DFT results

- BeGa2O4 (R-3, #148), temperature: 300: Boltzmann equation in r²SCAN orientation-averaged phonon thermal conductivity at 300 K from r²SCAN Boltzmann transport calculations 14.24 W m⁻¹ K⁻¹, lowest directional κL at 300 K (r2SCAN, phonon BTE) 11.63 W m⁻¹ K⁻¹, ratio of largest to smallest principal lattice thermal conductivity at 300 K from the phonon Boltzmann equation at the r²SCAN level 1.67, average relative linewidth ⟨Γ/ω⟩ at 300 K from the r2SCAN phonon Boltzmann equation 0.74 %, proportion of κL due to wave-like phonon tunnelling at 300 K (Boltzmann equation, r2SCAN) 3.97 %
- CsKGa2O4 (Pbca, #61), temperature: 300: Boltzmann equation in r²SCAN+rVV10 orientation-averaged phonon thermal conductivity at 300 K from r²SCAN Boltzmann transport calculations 1.15 W m⁻¹ K⁻¹, mean relative phonon linewidth at 300 K (dispersion-corrected r2SCAN) 5.6 %, proportion of κ_lat due to interband phonon tunnelling at 300 K (r2SCAN with vdW interactions) 51 %
- HgAl2GeSb4 (I-42m, #121), temperature: 300: Boltzmann equation in r²SCAN orientation-averaged phonon thermal conductivity at 300 K from r²SCAN Boltzmann transport calculations 4.77 W m⁻¹ K⁻¹, lowest directional κL at 300 K (r2SCAN, phonon BTE) 4.17 W m⁻¹ K⁻¹, ratio of largest to smallest principal lattice thermal conductivity at 300 K from the phonon Boltzmann equation at the r²SCAN level 1.22, average relative linewidth ⟨Γ/ω⟩ at 300 K from the r2SCAN phonon Boltzmann equation 0.79 %, proportion of κL due to wave-like phonon tunnelling at 300 K (Boltzmann equation, r2SCAN) 1.26 %
- BaPb3Dy2Ta2O12 (P21, #4), temperature: 300: Boltzmann equation in r²SCAN orientation-averaged phonon thermal conductivity at 300 K from r²SCAN Boltzmann transport calculations 1.08 W m⁻¹ K⁻¹, lowest directional κL at 300 K (r2SCAN, phonon BTE) 0.98 W m⁻¹ K⁻¹, ratio of largest to smallest principal lattice thermal conductivity at 300 K from the phonon Boltzmann equation at the r²SCAN level 1.21, mean phonon Γ/ω (r2SCAN, 300 K) 5.2 %, relative coherence contribution to the lattice thermal conductivity at 300 K (r2SCAN) 55 %
- HgAsP (C2221, #20), temperature: 300: Boltzmann equation in r²SCAN+rVV10 orientation-averaged phonon thermal conductivity at 300 K from r²SCAN Boltzmann transport calculations 1.32 W m⁻¹ K⁻¹, lowest directional κL at 300 K (r2SCAN, phonon BTE) 1.20 W m⁻¹ K⁻¹, ratio of largest to smallest principal lattice thermal conductivity at 300 K from the phonon Boltzmann equation at the r²SCAN level 1.25, average relative linewidth ⟨Γ/ω⟩ at 300 K from the r2SCAN phonon Boltzmann equation 1.47 %, proportion of κL due to wave-like phonon tunnelling at 300 K (Boltzmann equation, r2SCAN) 4.64 %
- hafnium germanate (HfGeO4) (I41/a, #88), temperature: 300: Boltzmann equation in r²SCAN orientation-averaged phonon thermal conductivity at 300 K from r²SCAN Boltzmann transport calculations 12.34 W m⁻¹ K⁻¹, lattice thermal conductivity along the least conductive direction at 300 K (r2SCAN) 9.60 W m⁻¹ K⁻¹, ratio of largest to smallest principal lattice thermal conductivity at 300 K from the phonon Boltzmann equation at the r²SCAN level 1.43, average relative linewidth ⟨Γ/ω⟩ at 300 K from the r2SCAN phonon Boltzmann equation 1.09 %, proportion of κL due to wave-like phonon tunnelling at 300 K (Boltzmann equation, r2SCAN) 3.01 %
- orthorhombic CsMgH3, temperature: 300: Boltzmann equation in r²SCAN orientation-averaged phonon thermal conductivity at 300 K from r²SCAN Boltzmann transport calculations 2.40 W m⁻¹ K⁻¹, lattice thermal conductivity along the least conductive direction at 300 K (r2SCAN) 1.99 W m⁻¹ K⁻¹, maximum-to-minimum directional phonon thermal conductivity ratio at 300 K from the r²SCAN functional 1.5, mean phonon Γ/ω (r2SCAN, 300 K) 3.1 %, proportion of κL due to wave-like phonon tunnelling at 300 K (Boltzmann equation, r2SCAN) 8.00 %
- zinc-blende gallium(III) nitride (F-43m, #216), temperature: 300, grain: 20: Boltzmann equation in r²SCAN orientation-averaged phonon thermal conductivity at 300 K from r²SCAN Boltzmann transport calculations 224.04 W m⁻¹ K⁻¹, lowest directional κL at 300 K (r2SCAN, phonon BTE) 224.04 W m⁻¹ K⁻¹, ratio of largest to smallest principal lattice thermal conductivity at 300 K from the phonon Boltzmann equation at the r²SCAN level 1.00, average relative linewidth ⟨Γ/ω⟩ at 300 K from the r2SCAN phonon Boltzmann equation 0.16 %, proportion of κL due to wave-like phonon tunnelling at 300 K (Boltzmann equation, r2SCAN) 0.55 %, direction-averaged κL (r2SCAN, 300 K, 20 nm grains) 22.5 W m⁻¹ K⁻¹; vs experimental value: GaN (phase not stated): thermal conductivity = 2.1 W/(cm K) (298 K, high-quality single crystal)
- Ag3Cd3Ga11Te20 (R3, #146), temperature: 300: Boltzmann equation in r²SCAN+rVV10 orientation-averaged phonon thermal conductivity at 300 K from r²SCAN Boltzmann transport calculations 0.39 W m⁻¹ K⁻¹, lowest directional κL at 300 K (r2SCAN, phonon BTE) 0.38 W m⁻¹ K⁻¹, ratio of largest to smallest principal lattice thermal conductivity at 300 K from the phonon Boltzmann equation at the r²SCAN level 1.11, mean relative phonon linewidth at 300 K (dispersion-corrected r2SCAN) 3.6 %, proportion of κ_lat due to interband phonon tunnelling at 300 K (r2SCAN with vdW interactions) 33 %
- MgAl2GeN4 (Pmn21, #31), temperature: 300: Boltzmann equation in r²SCAN orientation-averaged phonon thermal conductivity at 300 K from r²SCAN Boltzmann transport calculations 90.18 W m⁻¹ K⁻¹, lattice thermal conductivity along the least conductive direction at 300 K (r2SCAN) 85.2 W m⁻¹ K⁻¹, ratio of largest to smallest principal lattice thermal conductivity at 300 K from the phonon Boltzmann equation at the r²SCAN level 1.10, average relative linewidth ⟨Γ/ω⟩ at 300 K from the r2SCAN phonon Boltzmann equation 0.30 %, proportion of κL due to wave-like phonon tunnelling at 300 K (Boltzmann equation, r2SCAN) 0.26 %
- TlAlSiO4 (R3c, #161), temperature: 300: Boltzmann equation in r²SCAN orientation-averaged phonon thermal conductivity at 300 K from r²SCAN Boltzmann transport calculations 1.69 W m⁻¹ K⁻¹, lowest directional κL at 300 K (r2SCAN, phonon BTE) 1.58 W m⁻¹ K⁻¹, ratio of largest to smallest principal lattice thermal conductivity at 300 K from the phonon Boltzmann equation at the r²SCAN level 1.20, mean phonon Γ/ω (r2SCAN, 300 K) 3.2 %, proportion of κL due to wave-like phonon tunnelling at 300 K (Boltzmann equation, r2SCAN) 27.53 %
- PbZrS3 (Pnma, #62), temperature: 300: Boltzmann equation in r²SCAN+rVV10 orientation-averaged phonon thermal conductivity at 300 K from r²SCAN Boltzmann transport calculations 1.33 W m⁻¹ K⁻¹, lowest directional κL at 300 K (r2SCAN, phonon BTE) 1.27 W m⁻¹ K⁻¹, ratio of largest to smallest principal lattice thermal conductivity at 300 K from the phonon Boltzmann equation at the r²SCAN level 1.11, average relative linewidth ⟨Γ/ω⟩ at 300 K from the r2SCAN phonon Boltzmann equation 5.20 %, proportion of κL due to wave-like phonon tunnelling at 300 K (Boltzmann equation, r2SCAN) 28.70 %
- AlSiCN (P3m1, #156), temperature: 300, grain: 20: Boltzmann equation in r²SCAN orientation-averaged phonon thermal conductivity at 300 K from r²SCAN Boltzmann transport calculations 300.86 W m⁻¹ K⁻¹, lowest directional κL at 300 K (r2SCAN, phonon BTE) 234.64 W m⁻¹ K⁻¹, ratio of largest to smallest principal lattice thermal conductivity at 300 K from the phonon Boltzmann equation at the r²SCAN level 1.42, average relative linewidth ⟨Γ/ω⟩ at 300 K from the r2SCAN phonon Boltzmann equation 0.18 %, proportion of κL due to wave-like phonon tunnelling at 300 K (Boltzmann equation, r2SCAN) 0.03 %, direction-averaged κL (r2SCAN, 300 K, 20 nm grains) 29.8 W m⁻¹ K⁻¹
- ScSbO4 (I41md, #109), temperature: 300: Boltzmann equation in r²SCAN orientation-averaged phonon thermal conductivity at 300 K from r²SCAN Boltzmann transport calculations 19.64 W m⁻¹ K⁻¹, lowest directional κL at 300 K (r2SCAN, phonon BTE) 18.42 W m⁻¹ K⁻¹, ratio of largest to smallest principal lattice thermal conductivity at 300 K from the phonon Boltzmann equation at the r²SCAN level 1.20, average relative linewidth ⟨Γ/ω⟩ at 300 K from the r2SCAN phonon Boltzmann equation 1.09 %, proportion of κL due to wave-like phonon tunnelling at 300 K (Boltzmann equation, r2SCAN) 2.04 %
- Cs4Si4Te3Se7 (P213, #198), temperature: 300: Boltzmann equation in r²SCAN+rVV10 orientation-averaged phonon thermal conductivity at 300 K from r²SCAN Boltzmann transport calculations 0.19 W m⁻¹ K⁻¹, lowest directional κL at 300 K (r2SCAN, phonon BTE) 0.19 W m⁻¹ K⁻¹, ratio of largest to smallest principal lattice thermal conductivity at 300 K from the phonon Boltzmann equation at the r²SCAN level 1.00, mean relative phonon linewidth at 300 K (dispersion-corrected r2SCAN) 5.7 %
- wurtzite AlSb (P63mc), temperature: 300: Boltzmann equation in r²SCAN orientation-averaged phonon thermal conductivity at 300 K from r²SCAN Boltzmann transport calculations 50.59 W m⁻¹ K⁻¹, lowest directional κL at 300 K (r2SCAN, phonon BTE) 48.90 W m⁻¹ K⁻¹, ratio of largest to smallest principal lattice thermal conductivity at 300 K from the phonon Boltzmann equation at the r²SCAN level 1.05, average relative linewidth ⟨Γ/ω⟩ at 300 K from the r2SCAN phonon Boltzmann equation 0.18 %, proportion of κL due to wave-like phonon tunnelling at 300 K (Boltzmann equation, r2SCAN) 0.03 %; vs experimental value: AlSb (sphalerite, F-43m): thermal conductivity = 60 W/(m K) (300 K)
- Cs2Cd3Te4 (Ibam, #72), temperature: 300: Boltzmann equation in r²SCAN+rVV10 orientation-averaged phonon thermal conductivity at 300 K from r²SCAN Boltzmann transport calculations 0.53 W m⁻¹ K⁻¹, lowest directional κL at 300 K (r2SCAN, phonon BTE) 0.44 W m⁻¹ K⁻¹, ratio of largest to smallest principal lattice thermal conductivity at 300 K from the phonon Boltzmann equation at the r²SCAN level 1.31, mean relative phonon linewidth at 300 K (dispersion-corrected r2SCAN) 3.7 %, proportion of κ_lat due to interband phonon tunnelling at 300 K (r2SCAN with vdW interactions) 20 %
- Tm2ZnO2Cl4 (P-3m1, #164), temperature: 300: Boltzmann equation in r²SCAN+D4 orientation-averaged phonon thermal conductivity at 300 K from r²SCAN Boltzmann transport calculations 5.26 W m⁻¹ K⁻¹, mean relative phonon linewidth at 300 K (dispersion-corrected r2SCAN) 6.6 %, proportion of κL due to wave-like phonon tunnelling at 300 K (Boltzmann equation, r2SCAN) 3.00 %
- NaLaAlSbO6 (R3, #146), temperature: 300, grain: 20: Boltzmann equation in r²SCAN orientation-averaged phonon thermal conductivity at 300 K from r²SCAN Boltzmann transport calculations 3.51 W m⁻¹ K⁻¹, lowest directional κL at 300 K (r2SCAN, phonon BTE) 3.34 W m⁻¹ K⁻¹, ratio of largest to smallest principal lattice thermal conductivity at 300 K from the phonon Boltzmann equation at the r²SCAN level 1.16, average relative linewidth ⟨Γ/ω⟩ at 300 K from the r2SCAN phonon Boltzmann equation 3.12 %, proportion of κL due to wave-like phonon tunnelling at 300 K (Boltzmann equation, r2SCAN) 15.12 %, direction-averaged κL (r2SCAN, 300 K, 20 nm grains) 2.6 W m⁻¹ K⁻¹
- W2Si3As3SeS3 (P-6, #174), temperature: 300: Boltzmann equation in r²SCAN+D4 orientation-averaged phonon thermal conductivity at 300 K from r²SCAN Boltzmann transport calculations 57.31 W m⁻¹ K⁻¹, mean relative phonon linewidth at 300 K (dispersion-corrected r2SCAN) 0.2 %, proportion of κL due to wave-like phonon tunnelling at 300 K (Boltzmann equation, r2SCAN) 0.40 %
- CuBeAuGeTe4 (I-4, #82), temperature: 300: Boltzmann equation in r²SCAN+rVV10 orientation-averaged phonon thermal conductivity at 300 K from r²SCAN Boltzmann transport calculations 2.11 W m⁻¹ K⁻¹, lowest directional κL at 300 K (r2SCAN, phonon BTE) 1.60 W m⁻¹ K⁻¹, ratio of largest to smallest principal lattice thermal conductivity at 300 K from the phonon Boltzmann equation at the r²SCAN level 1.47, average relative linewidth ⟨Γ/ω⟩ at 300 K from the r2SCAN phonon Boltzmann equation 2.43 %, proportion of κL due to wave-like phonon tunnelling at 300 K (Boltzmann equation, r2SCAN) 3.14 %
- Be2Si5N8 (Pmn21), temperature: 300: Boltzmann equation in r²SCAN orientation-averaged phonon thermal conductivity at 300 K from r²SCAN Boltzmann transport calculations 124.77 W m⁻¹ K⁻¹, lattice thermal conductivity along the least conductive direction at 300 K (r2SCAN) 88.8 W m⁻¹ K⁻¹, ratio of largest to smallest principal lattice thermal conductivity at 300 K from the phonon Boltzmann equation at the r²SCAN level 1.73, average relative linewidth ⟨Γ/ω⟩ at 300 K from the r2SCAN phonon Boltzmann equation 0.16 %, proportion of κL due to wave-like phonon tunnelling at 300 K (Boltzmann equation, r2SCAN) 0.26 %
- vanadium oxyphosphate (VO(PO4)) (Imm2, #44), temperature: 300: Boltzmann equation in r²SCAN orientation-averaged phonon thermal conductivity at 300 K from r²SCAN Boltzmann transport calculations 4.66 W m⁻¹ K⁻¹, lowest directional κL at 300 K (r2SCAN, phonon BTE) 1.58 W m⁻¹ K⁻¹, ratio of largest to smallest principal lattice thermal conductivity at 300 K from the phonon Boltzmann equation at the r²SCAN level 3.97, average relative linewidth ⟨Γ/ω⟩ at 300 K from the r2SCAN phonon Boltzmann equation 1.83 %, proportion of κL due to wave-like phonon tunnelling at 300 K (Boltzmann equation, r2SCAN) 13.52 %
- AlSbO4 (Cmmm), temperature: 300: Boltzmann equation in r²SCAN orientation-averaged phonon thermal conductivity at 300 K from r²SCAN Boltzmann transport calculations 43.93 W m⁻¹ K⁻¹, lattice thermal conductivity along the least conductive direction at 300 K (r2SCAN) 27.7 W m⁻¹ K⁻¹, ratio of largest to smallest principal lattice thermal conductivity at 300 K from the phonon Boltzmann equation at the r²SCAN level 2.10, average relative linewidth ⟨Γ/ω⟩ at 300 K from the r2SCAN phonon Boltzmann equation 0.76 %, proportion of κL due to wave-like phonon tunnelling at 300 K (Boltzmann equation, r2SCAN) 0.62 %
- BeAl2SiN4 (I-42m, #121), temperature: 300, grain: 20: Boltzmann equation in r²SCAN orientation-averaged phonon thermal conductivity at 300 K from r²SCAN Boltzmann transport calculations 107.50 W m⁻¹ K⁻¹, lowest directional κL at 300 K (r2SCAN, phonon BTE) 102.01 W m⁻¹ K⁻¹, ratio of largest to smallest principal lattice thermal conductivity at 300 K from the phonon Boltzmann equation at the r²SCAN level 1.16, average relative linewidth ⟨Γ/ω⟩ at 300 K from the r2SCAN phonon Boltzmann equation 0.25 %, proportion of κL due to wave-like phonon tunnelling at 300 K (Boltzmann equation, r2SCAN) 0.29 %, direction-averaged κL (r2SCAN, 300 K, 20 nm grains) 20.3 W m⁻¹ K⁻¹
- BaCeAs2 (Fd-3m, #227), temperature: 300: Boltzmann equation in r²SCAN+rVV10 orientation-averaged phonon thermal conductivity at 300 K from r²SCAN Boltzmann transport calculations 6.91 W m⁻¹ K⁻¹, lowest directional κL at 300 K (r2SCAN, phonon BTE) 6.91 W m⁻¹ K⁻¹, ratio of largest to smallest principal lattice thermal conductivity at 300 K from the phonon Boltzmann equation at the r²SCAN level 1.00, average relative linewidth ⟨Γ/ω⟩ at 300 K from the r2SCAN phonon Boltzmann equation 0.67 %, proportion of κL due to wave-like phonon tunnelling at 300 K (Boltzmann equation, r2SCAN) 4.93 %
- CaSiTeO6 (P312, #149), temperature: 300: Boltzmann equation in r²SCAN orientation-averaged phonon thermal conductivity at 300 K from r²SCAN Boltzmann transport calculations 13.42 W m⁻¹ K⁻¹, lowest directional κL at 300 K (r2SCAN, phonon BTE) 6.01 W m⁻¹ K⁻¹, ratio of largest to smallest principal lattice thermal conductivity at 300 K from the phonon Boltzmann equation at the r²SCAN level 2.85, average relative linewidth ⟨Γ/ω⟩ at 300 K from the r2SCAN phonon Boltzmann equation 0.86 %, proportion of κL due to wave-like phonon tunnelling at 300 K (Boltzmann equation, r2SCAN) 1.23 %
- Te2Se (P2/c, #13), temperature: 300: Boltzmann equation in r²SCAN+rVV10 orientation-averaged phonon thermal conductivity at 300 K from r²SCAN Boltzmann transport calculations 0.91 W m⁻¹ K⁻¹, lowest directional κL at 300 K (r2SCAN, phonon BTE) 0.48 W m⁻¹ K⁻¹, ratio of largest to smallest principal lattice thermal conductivity at 300 K from the phonon Boltzmann equation at the r²SCAN level 3.09, average relative linewidth ⟨Γ/ω⟩ at 300 K from the r2SCAN phonon Boltzmann equation 2.57 %, proportion of κL due to wave-like phonon tunnelling at 300 K (Boltzmann equation, r2SCAN) 5.93 %
- CsHg3Cd3GeAs3Se12 (R3, #146), temperature: 300: Boltzmann equation in r²SCAN+rVV10 orientation-averaged phonon thermal conductivity at 300 K from r²SCAN Boltzmann transport calculations 0.52 W m⁻¹ K⁻¹, lowest directional κL at 300 K (r2SCAN, phonon BTE) 0.50 W m⁻¹ K⁻¹, ratio of largest to smallest principal lattice thermal conductivity at 300 K from the phonon Boltzmann equation at the r²SCAN level 1.11, mean relative phonon linewidth at 300 K (dispersion-corrected r2SCAN) 2.7 %, proportion of κ_lat due to interband phonon tunnelling at 300 K (r2SCAN with vdW interactions) 21 %
- In4Ga3N7 (P31, #144), temperature: 300: Boltzmann equation in r²SCAN orientation-averaged phonon thermal conductivity at 300 K from r²SCAN Boltzmann transport calculations 37.10 W m⁻¹ K⁻¹, lowest directional κL at 300 K (r2SCAN, phonon BTE) 36.75 W m⁻¹ K⁻¹, ratio of largest to smallest principal lattice thermal conductivity at 300 K from the phonon Boltzmann equation at the r²SCAN level 1.03, average relative linewidth ⟨Γ/ω⟩ at 300 K from the r2SCAN phonon Boltzmann equation 0.28 %, proportion of κL due to wave-like phonon tunnelling at 300 K (Boltzmann equation, r2SCAN) 0.68 %
- Tl2Pt3Sb2O12 (C2/m, #12), temperature: 300: Boltzmann equation in r²SCAN+rVV10 orientation-averaged phonon thermal conductivity at 300 K from r²SCAN Boltzmann transport calculations 34.43 W m⁻¹ K⁻¹, lowest directional κL at 300 K (r2SCAN, phonon BTE) 0.40 W m⁻¹ K⁻¹, ratio of the largest to the smallest principal lattice thermal conductivity at 300 K in r2SCAN with van der Waals interactions 141.0, mean relative phonon linewidth at 300 K (dispersion-corrected r2SCAN) 1.0 %, proportion of κL due to wave-like phonon tunnelling at 300 K (Boltzmann equation, r2SCAN) 3.00 %
- Pd3SnO8 (P2/m, #10), temperature: 300: Boltzmann equation in r²SCAN orientation-averaged phonon thermal conductivity at 300 K from r²SCAN Boltzmann transport calculations 41.47 W m⁻¹ K⁻¹, lattice thermal conductivity along the least conductive direction at 300 K (r2SCAN) 4.34 W m⁻¹ K⁻¹, maximum-to-minimum directional phonon thermal conductivity ratio at 300 K from the r²SCAN functional 21.2, mean phonon Γ/ω (r2SCAN, 300 K) 0.4 %, proportion of κL due to wave-like phonon tunnelling at 300 K (Boltzmann equation, r2SCAN) 0.71 %